DFT results

Formula; Symmetry; Theory; Result
AcNiSbH; P3m1, no. 156; r2SCAN; "field gradient Vzz (Ac) 5.92 ×10²¹ V/m²; field gradient's asymmetry (Ac) 0.00; field gradient Vzz (Ni) 3.34 ×10²¹ V/m²; field gradient's asymmetry (Ni) 0.00; quadrupole coupling size (Ni) 13.1 MHz; highest NQR line (Ni) 6.54 MHz"
InGe2SbTe5; P3m1, no. 156; r2SCAN+rVV10; "field gradient Vzz (In) 2.43 ×10²¹ V/m²; field gradient's asymmetry (In) 0.00; quadrupole coupling size (In) 45.4 MHz; highest NQR line (In) 7.57 MHz; field gradient Vzz (Sb) 2.25 ×10²¹ V/m²; field gradient's asymmetry (Sb) 0.00"
Ca2Fe3B5; C2, no. 5; r2SCAN; "field gradient Vzz (Ca) -2.88 ×10²¹ V/m²; field gradient's asymmetry (Ca) 0.45; quadrupole coupling size (Ca) 2.84 MHz; highest NQR line (Ca) 0.596 MHz"
La2Cu6P5; I4/mmm, no. 139; r2SCAN; "field gradient Vzz (La) 3.51 ×10²¹ V/m²; field gradient's asymmetry (La) 0.00; quadrupole coupling size (La) 17.5 MHz; highest NQR line (La) 3.74 MHz"
ordered BaSe0.2S0.8; Immm, no. 71; r2SCAN+rVV10; "field gradient Vzz (Se) -1.22 ×10²¹ V/m²; field gradient's asymmetry (Se) 0.77"
Ta2VRu; P4/mmm; r2SCAN; "field gradient Vzz (Ta) -0.51 ×10²¹ V/m²; field gradient's asymmetry (Ta) 0.00; quadrupole coupling size (Ta) 39.0 MHz; highest NQR line (Ta) 8.36 MHz; field gradient Vzz (V) 3.96 ×10²¹ V/m²; field gradient's asymmetry (V) 0.00"
Ca2Fe2As2N; C2/m, no. 12; r2SCAN; "field gradient Vzz (Ca) -1.06 ×10²¹ V/m²; field gradient's asymmetry (Ca) 0.37; quadrupole coupling size (Ca) 1.05 MHz; highest NQR line (Ca) 0.221 MHz; field gradient Vzz (Fe) -3.62 ×10²¹ V/m²; field gradient's asymmetry (Fe) 0.90"
La2Pd3; Cmce, no. 64; r2SCAN; "field gradient Vzz (La) -5.11 ×10²¹ V/m²; field gradient's asymmetry (La) 0.79; quadrupole coupling size (La) 25.4 MHz; highest NQR line (La) 5.09 MHz"
La2AgAu6; P-3m1; r2SCAN; "field gradient Vzz (La) -4.89 ×10²¹ V/m²; field gradient's asymmetry (La) 0.00; quadrupole coupling size (La) 24.4 MHz; highest NQR line (La) 5.22 MHz; field gradient Vzz (Ag) -1.24 ×10²¹ V/m²; field gradient's asymmetry (Ag) 0.00"
Sn3As2Te6; P-3, no. 147; r2SCAN+rVV10; "field gradient Vzz (As) -10.6 ×10²¹ V/m²; field gradient's asymmetry (As) 0.00; quadrupole coupling size (As) 79.7 MHz; highest NQR line (As) 39.9 MHz; field gradient Vzz (Te) 44.1 ×10²¹ V/m²; field gradient's asymmetry (Te) 0.49"
ScMgIn2; Cmcm, no. 63; r2SCAN; "field gradient Vzz (Sc) 1.41 ×10²¹ V/m²; field gradient's asymmetry (Sc) 0.50; quadrupole coupling size (Sc) 7.51 MHz; highest NQR line (Sc) 1.57 MHz; field gradient Vzz (Mg) 0.43 ×10²¹ V/m²; field gradient's asymmetry (Mg) 0.92"
C4H5BrN2S; Pca21; r2SCAN+rVV10; "field gradient Vzz (S) -19.6 ×10²¹ V/m²; field gradient's asymmetry (S) 0.99; quadrupole coupling size (S) 32.9 MHz; highest NQR line (S) 18.9 MHz; field gradient Vzz (Br) -6.24 ×10²¹ V/m²; field gradient's asymmetry (Br) 0.72"